With r²SCAN molecular dynamics, we obtain for the recoil ejection of TiO2 from the surface of O-substituted TiN(100) (5.6 O per nm² on N sites), initially bare (Ti at z_top − 0.27 Å (z_top = highest atom), TiO2 kicked as one unit along the outward normal with its shared ligands, bonded to the surface via 3 Ti-N and 8 O-Ti, A = 0.71 nm², T = 0 K, 17.42 eV recoil, single trajectory) a maximum substrate atom displacement at the moment of TiO2 escape of 0.30 angstrom.
With r²SCAN molecular dynamics, we obtain for the recoil ejection of H2O from the surface of α-cristobalite SiO2(101) slab with F coverage 4.9 nm⁻² and 1.2 nm⁻² of additional HF (H2O with no covalent bonds to the surface and its O 0.46 Å below the highest atom, kicked as a whole along the outward normal with 0.2623 eV, 1.63 nm² cell, 0 K, single trajectory) (remark: may be off, as the trajectory didn't conserve energy well) a maximum substrate atom displacement at the moment of H2O escape of 0.57 angstrom.
Calculations on the recoil ejection of GaCl from the surface of Cl/GaAs(110) at a coverage of 3.0 atoms/nm² on the initially bare surface (Ga at z_top − 1.91 Å (z_top = highest atom), GaCl kicked as one unit along the outward normal with its shared ligands, bonded to the surface via 3 Ga-As and 1 Cl-Ga, A = 1.35 nm², T = 0 K, 5.882 eV recoil, single trajectory) with r²SCAN molecular dynamics yield a maximum substrate atom displacement at the moment of GaCl escape of 1.06 angstrom.